Calculated properties

Within ωB97M-V//ωB97X-D3(BJ), gaseous LaCl(NHMe) (name: chloro(methylamido)lanthanum) (remark: not checked against measurements) is found to have an adiabatic electron affinity (AEA) of 0.92 eV.
gaseous TiCp(NMe2) (name: (cyclopentadienyl)(dimethylamido)titanium) was studied in B2GP-PLYP-D3(BJ)//ωB97X-D3(BJ) (remark: not checked against measurements; a ground state's spin is unsure; more diffuse functions might bind the anion more), where its adiabatic electron affinity (AEA) equals 0.09 eV and its anion VDE equals 0.14 eV.
Within r²SCAN-D4//ωB97X-D3(BJ), gaseous ZrBr3 (name: zirconium tribromide) (remark: not checked against measurements; a ground state's spin is unsure) is found to have an adiabatic electron affinity (AEA) of 1.48 eV and an anion VDE of 1.72 eV.
Within ωB97M-V//ωB97X-D3(BJ), gaseous TaF4(OMe2) (name: (dimethyl ether)tetrafluorotantalum) (remark: not checked against measurements) is found to have an adiabatic electron affinity (optimised anion fragmented but still loosely held together) of 1.36 eV.
Within PBE0-D3(BJ)//ωB97X-D3(BJ), gaseous Ni(CO)3(NMe3) (name: tricarbonyl(trimethylamine)nickel) (remark: not checked against measurements) is found to have an adiabatic electron affinity (optimised anion fragmented but still loosely held together) of 0.68 eV and a vertical electron detachment energy of the weakly bound anionic fragment complex of 1.41 eV.
gaseous MoO(acac)2 (name: bis(acetylacetonato)oxomolybdenum) was studied in r²SCAN-D4//ωB97X-D3(BJ) (remark: not checked against measurements; a ground state's spin is unsure), where its adiabatic electron affinity (AEA) equals 1.25 eV and its anion VDE equals 1.21 eV.
Within ωB97M-V//ωB97X-D3(BJ), gaseous Sn(acac) (name: (acetylacetonato)tin) (remark: not checked against measurements; a ground state's spin is unsure) is found to have an adiabatic electron affinity (AEA) of 0.40 eV and an anion VDE of 0.78 eV.
Within ωB97M-V//ωB97X-D3(BJ), gaseous InMe(PH3) (name: methyl(phosphine)indium) (remark: not checked against measurements; more diffuse functions might bind the anion more) is found to have an adiabatic electron affinity (AEA) of 0.02 eV and an anion VDE of 0.09 eV.
Within ωB97M-V//ωB97X-D3(BJ), gaseous CH3CHCHCH2 (remark: not checked against measurements) is found to have an adiabatic electron affinity (AEA) of 0.44 eV.
Within ωB97M-V//ωB97X-D3(BJ), gaseous GaH3(PMe3) (name: trihydrido(trimethylphosphine)gallium) (remark: not checked against measurements; the ion is at best metastable; a dipole-bound anion wouldn't show in this basis) is found to have an adiabatic electron affinity (optimised anion fragmented but still loosely held together) of -0.42 eV.
Within PBE0-D3(BJ)//ωB97X-D3(BJ), gaseous Si2 (name: disilicon) (remark: this method's mean absolute error is over its lab check's limit) is found to have an adiabatic electron affinity (AEA) of 1.99 eV.
Within r²SCAN-D4//ωB97X-D3(BJ), gaseous LaCp2 (name: bis(cyclopentadienyl)lanthanum) (remark: not checked against measurements; a ground state's spin is unsure) is found to have an adiabatic electron affinity (AEA) of 0.51 eV.
gaseous F2 (name: fluorine) was studied in CCSD(T)//ωB97X-D3(BJ) (remark: not checked against measurements), where its adiabatic electron affinity with substantial bond lengthening in the anion equals 3.00 eV and its anion VDE (highly stretched anion) equals 4.44 eV.
Within CCSD(T)//ωB97X-D3(BJ), gaseous GaHMe2 (name: hydridodimethylgallium) (remark: not checked against measurements; the ion is at best metastable) is found to have an adiabatic electron affinity (AEA) of -0.03 eV and an anion VDE of 0.66 eV.
Within r²SCAN-D4//ωB97X-D3(BJ), gaseous RhCp(chd) (name: (1,3-cyclohexadiene)(cyclopentadienyl)rhodium) (remark: not checked against measurements; the ion is at best metastable) is found to have an AEA (anion rearranges) of -0.26 eV and a vertical electron detachment energy of the rearranged anion of 1.46 eV.
Within r²SCAN-D4//ωB97X-D3(BJ), gaseous Hf(NH2)2 (name: diamidohafnium) (remark: not checked against measurements; the spin-orbit correction may lower a closed shell slightly too much; more diffuse functions might bind the anion more) is found to have an adiabatic electron affinity (AEA) of 0.43 eV.
gaseous Pt(CO)(OH2) (name: aqua(carbonyl)platinum) was studied in ωB97M-V//ωB97X-D3(BJ) (remark: not checked against measurements), where its adiabatic electron affinity (AEA) equals 0.39 eV.
gaseous Co(CO)(NO)(SMe2) (name: carbonyl(dimethyl sulfide)(nitrosyl)cobalt) was studied in B2GP-PLYP-D3(BJ)//ωB97X-D3(BJ) (remark: not checked against measurements), where its adiabatic electron affinity (AEA) equals 0.41 eV.
gaseous InPhCl (name: chloro(phenyl)indium) was studied in ωB97M-V//ωB97X-D3(BJ) (remark: not checked against measurements), where its adiabatic electron affinity (AEA) equals 2.43 eV.
gaseous CH3CH2CHOH was studied in ωB97M-V//ωB97X-D3(BJ) (remark: not checked against measurements; the ion is at best metastable), where its adiabatic electron affinity (AEA) equals -0.13 eV.
Within B2GP-PLYP-D3(BJ)//ωB97X-D3(BJ), gaseous TeOCl (name: chlorooxotellurium) (remark: a ground state's spin is unsure) is found to have an adiabatic electron affinity (AEA) of 2.23 eV.
Within r²SCAN-D4//ωB97X-D3(BJ), gaseous SiHEt (name: ethylhydridosilicon) (remark: this method's mean absolute error is over its lab check's limit) is found to have an adiabatic electron affinity (AEA) of 1.00 eV.
gaseous Ga(OAc) (name: (acetato)gallium) was studied in PBE0-D3(BJ)//ωB97X-D3(BJ) (remark: not checked against measurements; more diffuse functions might bind the anion more; the ion is at best metastable), where its adiabatic electron affinity (AEA) equals 0.09 eV and its anion VDE equals 0.25 eV.
Within PBE0-D3(BJ)//ωB97X-D3(BJ), gaseous FeCpH(CO)2 (name: dicarbonyl(cyclopentadienyl)hydridoiron) (remark: not checked against measurements; the double hybrid and the other functionals disagree) is found to have an adiabatic electron affinity (AEA) of 0.22 eV.